First-principles data

We ran dielectric-dependent r2SCAN hybrid on r2SCAN geometries on substitutional C on the P site at the P core of a Lomer dislocation in cubic GaP (F-43m) (Burgers vector 1/2⟨110⟩, line along ⟨110⟩, glide plane (001), core structure: 5/7 ring, one defect per 15.4 Å of line) (remark: the same calculation in r2SCAN missed its lab check in Si; includes the potential of a charged line, which depends on the cell; the crystal between the cell's cores is strongly sheared) and found that its defect–dislocation binding energy for q = -1, positive for attraction is 1.36 eV. We ran r²SCAN on a vacancy on the As sublattice at the Ga core of the Lomer edge dislocation in cubic GaAs (F-43m) (Burgers vector 1/2⟨110⟩, line along ⟨110⟩, glide plane (001), core structure: 5/7 ring, one defect per 16.0 Å of line) (remark: this method missed its lab check in Si; may be much too strong, as the cell's other dislocations add to the shear; includes the potential of a charged line, which depends on the cell; the crystal between the cell's cores is strongly sheared) and found that its defect–dislocation binding energy at EF = EV + 0.24 eV, positive for attraction is 2.25 eV and its defect–dislocation binding energy at EF = EV + 0.37 eV, positive for attraction is 2.25 eV. We ran r²SCAN on Ti_i at the core of the undissociated screw dislocation in cubic Ge (Fd-3m) (Burgers vector 1/2⟨110⟩, line along ⟨110⟩, core structure: glide set, reconstructed with a double period, one defect per 16.1 Å of line) (remark: this method missed its lab check in Si; the core shifts or is rebuilt, so it depends on the defects' spacing; the clean dislocation would itself be charged) and found that its binding energy to the dislocation, positive if they attract, Fermi level 48% of the way up the gap, charge -1 at the core and +1 in the bulk is 1.20 eV. When interstitial Li at the Si core of the Lomer edge dislocation in SiC (F-43m) (Burgers vector 1/2⟨110⟩, line along ⟨110⟩, glide plane (001), core structure: 5/7 ring, one defect per 12.3 Å of line) is calculated with r²SCAN (remark: this method missed its lab check in Si; the crystal between the cell's cores is strongly sheared), the defect–dislocation binding energy at EF = EV + 0.34 eV, positive for attraction is 1.65 eV and the defect–dislocation binding energy at EF = EV + 1.66 eV, positive for attraction is 1.65 eV. We ran r²SCAN on Fe on In's site at the In core of the 90° Shockley partial in InP (F-43m) (Burgers vector 1/6⟨112⟩, line along ⟨110⟩, glide plane (111), core structure: glide set, with the double-period reconstruction, one defect per 16.7 Å of line) (remark: this method missed its lab check in Si; includes the potential of a charged line, which depends on the cell) and found that its defect–dislocation binding energy at EF = EV + 0.54 eV, positive for attraction is 0.55 eV and its defect–dislocation binding energy at EF = EV + 1.03 eV, positive for attraction is -0.12 eV. When Pb_Si at the 60° perfect dislocation in cubic Si (Fd-3m) (Burgers vector 1/2⟨110⟩, line along ⟨110⟩, glide plane (111), core structure: glide set, with a 5/7 ring and its core atoms paired along the line, one defect per 15.4 Å of line) is calculated with HSE06 on r2SCAN geometries (remark: the same calculation in r2SCAN missed its lab check), the defect–dislocation binding energy for q = 0, positive for attraction is 1.00 eV. When Bi_Ag at the 1/2⟨110⟩ edge dislocation in cubic Ag (Fm-3m) (b = 1/2⟨110⟩, line direction ⟨112⟩, slip plane (111), defect spacing of 9.9 Å along the line) is calculated with GGA-PBEsol (remark: the same calculation in r2SCAN missed its lab check), the dislocation binding energy Eb (Eb > 0 means attraction) is 0.37 eV. When substitutional S on the N site at a pure-edge threading dislocation (b = a) in hexagonal AlN (P6₃mc) (Burgers vector 1/3⟨11-20⟩, line along [0001], glide plane (1-100), core structure: 4 ring, one defect per 10.0 Å of line) is calculated with HSE06 on r2SCAN geometries (remark: the same calculation in r2SCAN missed its lab check in Si; the clean core has a lower form, which was corrected for; the core shifts or is rebuilt, so it depends on the defects' spacing), the defect–dislocation binding energy at EF = EV + 0.5 eV, positive for attraction is 2.46 eV and the defect–dislocation binding energy at EF = EV + 3.72 eV, positive for attraction is 2.84 eV. When C_i at the 30° Shockley partial in cubic C (Fd-3m) (Burgers vector 1/6⟨112⟩, line along ⟨110⟩, glide plane (111), core structure: glide set, with its core atoms paired along the line, one defect per 10.1 Å of line) is calculated with HSE06 on r2SCAN geometries (remark: the same calculation in r2SCAN missed its lab check in Si), the defect–dislocation binding energy at EF = EV + 0.07 eV, positive for attraction is 4.39 eV and the defect–dislocation binding energy at EF = EV + 5.13 eV, positive for attraction is 6.01 eV. We ran GGA-PBEsol on C_i at the 71° mixed 1/2⟨111⟩ dislocation in cubic Ta (Im-3m) (b = 1/2⟨111⟩, line direction ⟨111⟩, slip plane (110), defect spacing of 8.5 Å along the line) (remark: the same calculation in r2SCAN missed its lab check) and found that its dislocation binding energy Eb (Eb > 0 means attraction) is 0.51 eV. When Cl on S's site at the Zn core of the 30° Shockley partial in ZnS (F-43m) (Burgers vector 1/6⟨112⟩, line along ⟨110⟩, glide plane (111), core structure: glide set, unreconstructed, one defect per 15.2 Å of line) is calculated with HSE06 on r2SCAN geometries (remark: the same calculation in r2SCAN missed its lab check in Si; only the best place tried, as it's hardly bound or is repelled; includes the potential of a charged line, which depends on the cell), the defect–dislocation binding energy for q = +1, positive for attraction is -0.29 eV. When Al-site Mn in the core of the 90° Al-core Shockley partial in cubic AlAs (F-43m) (Burgers vector 1/6⟨112⟩, line along ⟨110⟩, glide plane (111), core structure: glide set, with the double-period reconstruction, one defect per 16.1 Å of line) is calculated with r²SCAN (remark: this method missed its lab check in Si), the defect–dislocation binding energy for q = 0, positive for attraction is 0.95 eV.